| Crystal | Space group | System | Method | Remark | Result |
|---|---|---|---|---|---|
| Ni4AuZn3 | Pmma | neutral Au-on-Zn antisite (site 2 of 3), 32-atom cell | HSE06 hybrid DFT | - | density of electronic states g(E) within roughly 0.4 eV on either side of the Fermi level 0.320 states/eV per atom |
| Pd5AuAl6 | P2/m | Ag substituting for Pd (site 2 of 3), 1 in 20 | HISS | - | density of electronic states g(E) within roughly 0.4 eV on either side of the Fermi level 0.219 states/eV per atom |
| HfZrTaTe6 | Cm | - | rVV10 | - | density of electronic states g(E) within roughly 0.4 eV on either side of the Fermi level 0.492 states/eV per atom; mixing enthalpy with respect to C2/m Hf₂TaTe₆ and C2/m Zr₂TaTe₆ -0.443 meV per atom |
| MnCo2Sn | P4/mmm | neutral Sn-on-Mn antisite, 32-atom cell, from the pure elements | PET-OMat-S (machine-learned potential) | - | defect formation energy 0.52 eV |
| (110) Rh₅Sc₄Zr surface | #123 | d_slab = 9.1 Å | r²SCAN+D3(BJ) | - | vacuum work function 4.05 eV |
| Mo₃N₆TiZr₂ | #149 | point defect Zr_Mo⁰ (site 1 of 3), relative to the pure elements, supercell of 36 atoms | r2SCAN meta-GGA | - | defect formation energy -2.19 eV |
| Ca₇In₃O₂ | #65 | - | TM | - | density of electronic states g(E) within roughly 0.4 eV on either side of the Fermi level 0.338 states/eV per atom |
| Co₄Ge₄V₃W | #6 | - | r2SCAN meta-GGA | - | heat of formation -0.17 eV atom⁻¹ |
| C₄RuSr₃ | #12 | - | TM | doubtful: it includes the strain energy of another functional's geometry | heat of formation -0.02 eV atom⁻¹ |
| (001) ordered Sn₀.₅Ge₀.₅ surface | #51 | hydrogen-terminated film, 6.2 Å thick | HSE06 hybrid DFT | doubtful: it includes the strain energy of another functional's geometry | surface energy referenced to the bulk and molecular H₂ 0.801 J m-2 |
| CdHgMg₂Te₄ | #82 | point defect Sb_Te, substituted fraction x = 1/16 | r²SCAN+D3(BJ) | - | calculated widest gap in the density of states around EF 1.219 eV; calculated E_LUMO − E_HOMO 0.000 eV |
| Ru₆Ta₂Ti₃W | #71 | - | optB88-vdW | doubtful: it includes the strain energy of another functional's geometry | heat of formation -0.47 eV atom⁻¹ |